Calculated properties

Within MS2, the Ta_Zr defect in AlB2-type ZrB2 (P6/mmm) (1 in 8) (remark: doubtful: it includes the strain energy of another functional's geometry) is found to have an energy of substitution of 1.13 eV.
Pd substituting for Ag in Zr3Ag (P4/mmm) (under -1% of biaxial strain in the (001) plane, 1 in 8) was studied in DFT-r2SCAN (remark: doubtful: it includes the strain energy of another functional's geometry), where its energy of substitution equals -0.93 eV.
The Al_Ga defect (next to 4 P) in Ga3P2As (P3m1) (1 in 12) was studied in MS2 (remark: doubtful: it includes the strain energy of another functional's geometry), where its energy of substitution equals -0.73 eV.
The S_C defect (site 3 of 3) in Hf3Nb2C5 (C2/m) (1 in 15) was studied in DFT-PBEsol (remark: doubtful: it relaxed to a cell whose proportions differ from the given one's by over 8%), where its energy of substitution equals -0.33 eV.
The Pb_Bi defect in LaBiO3 (R3c) (1 in 6) was studied in DFT-PBEsol, where its energy of substitution equals 1.22 eV.
Within DFT-PBE, Bi substituting for Si (site 3 of 3) in Sn2GeSi3N8 (Pm) (1 in 6) is found to have an energy of substitution of 5.88 eV.
Within r2SCAN+SOC, the Al_Si defect (3-fold site) in WRuSi (P31m) (1 in 9) (remark: doubtful: it includes the strain energy of another functional's geometry) is found to have an energy of substitution of 0.95 eV.
Within MACE-MPA-0 (machine-learned potential), the Al_Ti defect in Pb3ZrTi2O9 (Cmm2) (1 in 4) is found to have an energy of substitution of 1.98 eV.
The P_Se defect (site 1 of 3) in InGa3Se3S (P3m1) (1 in 12) was studied in vdW-DF-cx (remark: doubtful: it includes the strain energy of another functional's geometry), where its energy of substitution equals 1.51 eV.
Within SevenNet-l3i5 (machine-learned potential), the Si_C defect in Ge7C (P-43m) (1 in 4) is found to have an energy of substitution of -2.39 eV.
Within DFT-PBEsol, the Sc_Mg defect in eta-MgZn2 (1 in 12) (remark: doubtful) is found to have an energy of substitution of -1.05 eV.
The Mn_Sn defect (site 3 of 4) in SnGe (P3m1) (1 in 16) was studied in DFT (LDA) (remark: doubtful), where its energy of substitution equals 1.65 eV.
The Sn_Al defect (site 1 of 3) in NbWAl6 (Cmmm) (1 in 24) was studied in PBE+rVV10L (remark: doubtful: it includes the strain energy of another functional's geometry), where its energy of substitution equals 1.69 eV.
The Te_Sb defect (next to 1 Ga and 3 In) in InGaSb2 (Cm) (under +2% of biaxial strain in the (11-20) plane ({110} on the underlying cubic axes), 1 in 18) was studied in MACE-MPA-0 (machine-learned potential), where its energy of substitution equals -0.35 eV.
Within PET-OMat-S (machine-learned potential), substitutional vanadium on the tungsten site in a sheet of WS2 (1 in 12) is found to have an energy of substitution of -0.44 eV.
Within r2SCAN+rVV10, the Ni_Rh defect in MoRh (R-3m) (under -1% of biaxial strain in the (0001) plane ({111} on the underlying cubic axes), 1 in 16) is found to have an energy of substitution of 0.51 eV.
The Bi_S defect (site 1 of 3) in W4Se5S3 (Cm) (1 in 6) was studied in PBE+D3(BJ), where its energy of substitution equals 3.06 eV.
Within optB88-vdW, the As_O defect (site 4 of 10) in LaYGeO5 (Pc) (1 in 20) (remark: doubtful: it includes the strain energy of another functional's geometry) is found to have an energy of substitution of 5.88 eV.
Within DFT-PBEsol, Si substituting for Ga in InGaZnO4 (R3m) (1 in 4) is found to have an energy of substitution of -1.11 eV.
The Pb_In defect in InGaAl2P4 (P-42m) (1 in 4) was studied in PBE+D3 (remark: doubtful: it includes the strain energy of another functional's geometry), where its energy of substitution equals 1.73 eV.
Within DFT-PBE, the Cd_Al defect (next to 4 P) in In2Al2P3As (Pmm2) (1 in 8) (remark: doubtful) is found to have an energy of substitution of 1.58 eV.
P substituting for Se in Sn2S3Se (Pmc21) (1 in 4) was studied in SevenNet-0+D3(BJ) (machine-learned potential), where its energy of substitution equals 1.06 eV.
O substituting for N (site 3 of 3) in Zr6CN5 (P2/m) (1 in 10) was studied in DFT (LDA) (remark: doubtful: it includes the strain energy of another functional's geometry), where its energy of substitution equals -1.48 eV.
Within DFT-r2SCAN, Ga substituting for Sn in SnSi3 (P3m1) (1 in 9) is found to have an energy of substitution of -0.41 eV.